Crystal  Symmetry  Case  Functional  Remark  Result
trigonal K₂AgIrH₆  P3̄m1  -  MACE-MPA-0 (machine-learned potential)  without LO-TO splitting  highest phonon wavenumber at q = 0 (without LO–TO splitting) 1908 cm^-1
Sn3C2Si3  P3m1  -  AM05  -  volume 17.6 Å³/atom
trigonal RbNaPtF₆  P312  -  DFT (PBEsol)  doubtful  electron band mass 6.27 m0
monoclinic ordered Sr₀.₂₅Ca₀.₇₅Ge  Cm  +2% uniaxial strain along [100]  HSE06 hybrid DFT  -  theoretical bandgap energy 0.00 eV
monoclinic CdSbO₂Cl  P2₁/m  -  r²SCAN+D4  -  theoretical direct band gap 3.018 eV
tetragonal BeLi₂SnS₄  I4̄  -  mBJ  -  theoretical direct band gap 3.519 eV
cubic ordered Ge₂.₅Si₀.₅N₄  F4̄3m  -  r2SCAN meta-GGA  without LO-TO splitting  highest phonon wavenumber at q = 0 (without LO–TO splitting) 883 cm^-1
tetragonal V₄MoAl  P4/mmm  at 6 GPa  HISS  -  lowest optical phonon frequency at Γ (imaginary shown as negative) 63.90 cm^-1
rhombohedral Ge₂TiNbO₆  R3  -  vdW-DF2  -  DOS within ~0.2 eV of EF 0.601 states/eV per atom
rhombohedral LaNiZnAl  R3m  -  HSE06 hybrid DFT  -  theoretical bandgap energy 0.00 eV
orthorhombic ZrSi₂C₃  Imm2  -  PET-MAD-S 1.6 (machine-learned potential)  -  volume 12.1 Å³/atom
orthorhombic Ag₂HgSnS₂Se₂  Fmm2  -1.2% biaxial strain in the (001) plane  r2SCAN meta-GGA  -  lattice parameter a 8.129 Å; b-axis length 8.355 Å; cell length c 12.35 Å; ρ 5.996 g/cm^3; mean distance to the closest neighbouring atom 2.507 Å; distance from mercury to the closest atom in its first coordination shell 2.601 Å